Relaxed structures from a DFT study of the aqueous cleavage of the Ti-O bond of Ti(OH)F2-OTi(OH)3 (a cluster model of TiO2) by F⁻; 3 further explicit waters

They can include metastable forms and fragments. Learned potentials proposed many of the starting structures.

The reactants' complex (3 F, 10 H, 8 O and 2 Ti atoms, charge -1, singlet), relaxed in B3LYP-D4 in a continuum of water:
23
pbc="F F F"
O -0.663 1.938 1.456
Ti -1.789 1.119 0.307
O -1.263 1.38 -1.387
O -3.501 1.766 0.485
O -1.727 -0.689 0.642
Ti -0.628 -2.072 0.976
O 1.11 -1.634 1.099
F -1.09 -3.844 0.746
F -0.952 -2.196 2.788
F 0.466 -0.192 -2.386
O -0.439 -2.22 -1.177
O 2.276 0.093 -0.597
O 1.908 2.394 0.82
H 0.288 2.153 1.239
H -0.57 0.792 -1.83
H -3.881 2.011 1.344
H 1.59 -1.017 0.478
H 0.048 -2.996 -1.495
H -0.073 -1.422 -1.684
H 3.152 -0.139 -0.941
H 1.637 0.013 -1.366
H 2.106 1.604 0.257
H 1.995 3.156 0.227

The products' complex (3 F, 10 H, 8 O and 2 Ti atoms, charge -1, singlet), relaxed in B3LYP-D4 in a continuum of water:
23
pbc="F F F"
O -2.167 -1.073 1.334
Ti -2.012 -0.236 -0.313
O -3.584 -0.288 -1.236
O -0.651 -1.075 -1.164
O -1.596 1.499 -0.112
Ti 2.242 1.384 0.518
O 0.814 2.243 0.641
F 2.789 0.902 2.24
F 2.501 0.955 -1.317
F 3.584 2.682 0.41
O 0.812 -0.049 -3.13
O 0.158 -1.268 2.756
O 1.511 -0.616 0.554
H -2.981 -1.053 1.862
H -3.865 -1.022 -1.807
H -0.174 -0.711 -1.97
H 1.094 -0.883 1.424
H 1.466 0.38 -2.529
H 0.369 0.682 -3.586
H 0.281 -2.185 3.044
H -0.73 -1.249 2.319
H -0.688 1.815 0.185
H 0.827 -0.834 -0.122

An intermediate (3 F, 10 H, 8 O and 2 Ti atoms, charge -1, singlet), relaxed in B3LYP-D4 in a continuum of water:
23
pbc="F F F"
O 3.022 1.922 0.395
Ti 1.432 1.188 -0.154
O 1.241 1.495 -1.93
O -0.011 1.906 0.715
O 1.374 -0.585 0.18
Ti 0.22 -1.983 0.473
O -1.52 -1.537 0.513
F 0.44 -1.775 2.364
F 0.653 -3.758 0.724
F 0.21 -2.353 -1.409
O -0.599 -0.268 -2.891
O -2.146 0.735 -0.767
O -0.405 0.691 3.115
H 3.284 2.034 1.323
H 0.607 0.915 -2.426
H -0.212 1.529 1.616
H -0.805 -0.487 -3.812
H -0.31 -1.107 -2.461
H -1.838 -0.707 0.047
H -1.479 1.275 -0.288
H -1.701 0.487 -1.607
H -1.335 0.611 3.375
H -0.121 -0.228 2.906

An intermediate (3 F, 10 H, 8 O and 2 Ti atoms, charge -1, singlet), relaxed in B3LYP-D4 in a continuum of water:
23
pbc="F F F"
O 2.359 0.375 2.179
Ti 1.922 -0.159 0.452
O 2.541 -1.909 0.47
O 1 1.894 0.101
O 0.092 -0.556 0.929
Ti -1.621 -0.457 0.535
O -4.075 -0.18 -0.061
F -2.413 -0.135 2.208
F -2.113 -2.257 0.656
F -1.608 1.441 0.206
O 1.114 -0.48 -1.605
O 3.364 0.581 -0.458
O -1.504 -0.655 -1.4
H -4.525 0.313 0.643
H 2.189 -2.525 1.132
H 1.244 2.307 -0.741
H 1.368 0.183 -2.265
H -4.182 0.369 -0.853
H 0.012 1.849 0.104
H 3.336 1.242 -1.164
H 3.222 0.79 2.331
H -1.829 -1.489 -1.768
H 0.109 -0.543 -1.631

An intermediate (3 F, 10 H, 8 O and 2 Ti atoms, charge -1, singlet), relaxed in B3LYP-D4 in a continuum of water:
23
pbc="F F F"
O 2.702 0.82 0.732
Ti 2.079 0.689 -1.041
O 2.144 -1.118 -1.575
O 0.885 0.004 2.547
O 0.25 1.263 -1.082
Ti -1.401 1.119 -0.524
O -3.708 0.776 0.373
F -2.208 2.503 -1.437
F -1.343 2.049 1.08
F -2.076 -0.182 -1.662
O -1.004 -0.556 0.738
O 2.992 1.639 -2.058
O 0.112 -2.593 -0.591
H -0.334 -0.364 1.455
H 2.605 -1.415 -2.373
H 1.228 -0.791 2.984
H 3.416 1.419 0.999
H -3.999 -0.143 0.26
H 1.616 0.305 1.943
H -0.644 -1.347 0.243
H -3.735 0.928 1.331
H -0.447 -2.892 -1.325
H 0.869 -2.112 -1.019

An intermediate (3 F, 10 H, 8 O and 2 Ti atoms, charge -1, singlet), relaxed in B3LYP-D4 in a continuum of water:
23
pbc="F F F"
O -1.597 3.148 0.421
Ti -1.024 1.499 -0.064
O -1.706 0.307 1.112
O -1.471 1.097 -1.739
O 0.873 1.412 0.075
Ti 2.181 -0.233 -0.282
O 0.989 -1.341 -0.689
F 2.383 -0.167 1.599
F 3.764 -1.222 -0.386
F 2.669 0.734 -1.8
O -1.224 -2.256 0.552
O 0.214 0.165 3.264
O -0.605 -1.13 -2.858
H -1.847 3.847 -0.207
H -1.624 -0.678 0.937
H -1.222 0.249 -2.223
H -0.363 -2.017 0.12
H -0.981 -2.756 1.346
H 1.326 2.193 0.435
H 1.01 0.052 2.707
H -0.509 0.256 2.612
H 0.016 -1.306 -2.103
H -1.25 -1.854 -2.83

An intermediate (3 F, 10 H, 8 O and 2 Ti atoms, charge -1, singlet), relaxed in B3LYP-D4 in a continuum of water:
23
pbc="F F F"
O -2.296 -1.181 1.523
Ti -1.553 -0.458 -0.003
O -3.097 0.361 -0.616
O -1.411 -1.909 -1.103
O 0.375 -0.818 0.581
Ti 2.063 -1.243 -0.484
O 1.891 -0.31 -1.861
F 3.695 -2.154 -0.595
F 2.861 -0.048 0.792
F 1.131 -2.854 -0.923
O 1.426 2.228 1.024
O -0.568 0.722 -1.663
O -1.11 1.408 1.063
H -2.058 -2.076 1.81
H 0.366 0.407 -1.821
H -3.114 1.07 -1.275
H 1.703 2.688 1.831
H 2.001 1.429 0.97
H 0.597 -0.427 1.44
H -0.494 1.669 -1.47
H -0.562 -2.407 -1.1
H -1.678 2.155 0.82
H -0.168 1.748 1.06

The products' complex (3 F, 10 H, 8 O and 2 Ti atoms, charge -1, singlet), relaxed in B3LYP-D4 in a continuum of water:
23
pbc="F F F"
O -1.894 0.21 0.744
Ti -2.054 -0.48 -1.011
O -3.172 -1.916 -1.436
O -0.644 -0.197 -2.114
O -3.181 0.841 -1.641
Ti 2.237 -0.091 0.679
O 1.497 -1.597 0.651
F 2.878 0.033 2.443
F 1.558 0.67 -0.944
F 3.913 -0.46 -0.063
O 3.096 2.237 0.76
O -0.959 -2.13 -0.033
O 0.53 0.955 1.539
H -2.427 0.999 0.926
H -0.377 0.65 1.237
H 0.212 0.119 -1.725
H 0.518 0.91 2.508
H 3.919 2.307 1.269
H 3.314 2.593 -0.115
H -0.005 -1.933 0.237
H -0.919 -2.928 -0.583
H -4.097 0.935 -1.334
H -3.942 -1.728 -1.994

The reactants' complex (3 F, 10 H, 8 O and 2 Ti atoms, charge -1, singlet), relaxed in B3LYP-D4 in a continuum of water:
23
pbc="F F F"
O -0.833 2.55 0.773
Ti -1.706 1.198 -0.156
O -1.306 1.379 -1.899
O -3.522 1.236 0.093
O -1.018 -0.337 0.467
Ti -0.023 -1.873 0.712
O 1.578 -0.541 1.288
F -1.212 -3.043 -0.06
F 1.377 -3.128 0.719
F 1.111 0.739 -2.336
O 0.758 -1.549 -1.316
O 1.777 1.737 0.002
O -0.477 -2.165 2.47
H -1.06 3.486 0.652
H -0.357 1.151 -2.172
H -4.123 1.773 -0.448
H 2.452 -0.961 1.289
H 1.679 0.338 0.798
H 0.914 -0.633 -1.72
H 1.569 1.433 -0.921
H 0.959 2.187 0.302
H 1.553 -2.071 -1.502
H -0.09 -2.906 2.963

The reactants' complex (3 F, 10 H, 8 O and 2 Ti atoms, charge -1, singlet), relaxed in B3LYP-D4 in a continuum of water:
23
pbc="F F F"
O -1.879 -0.627 0.474
Ti 1.096 1.019 0.936
O 2.256 2.469 0.991
O -0.019 -0.619 -3.204
O 0.632 0.214 -0.634
Ti -0.761 -0.577 -1.525
O -0.343 2.665 0.021
F -2.229 -1.635 -2.027
F -1.722 1.032 -1.681
F 1.633 -2.603 0.932
O -0.34 0.907 2.157
O 2.183 -0.238 1.624
O 0.004 -2.391 -0.853
H -0.191 0.382 2.959
H 1.964 3.316 0.619
H -1.426 -0.091 1.174
H -1.95 -1.522 0.839
H -0.963 2.212 -0.59
H 0.835 -0.185 -3.36
H -0.899 3.123 0.67
H 2.006 -1.21 1.385
H 0.703 -2.487 -0.07
H -0.59 -3.156 -0.838

A reactant or product on its own (2 F, 4 H, 5 O and 2 Ti atoms, singlet), relaxed in B3LYP-D4 in a continuum of water:
13
pbc="F F F"
O -1.329 0.663 -0.876
Ti 0.437 0.256 -1.045
O 1.435 1.741 -1.261
O 0.717 -0.913 -2.389
O 0.864 -0.545 0.577
Ti 0.05 -0.851 2.113
O -1.628 -0.264 1.86
F 0.044 -2.614 2.494
F 0.844 0.078 3.441
H -2.013 0.454 -1.534
H 1.149 2.666 -1.187
H 1.28 -0.78 -3.17
H -1.849 0.11 0.977
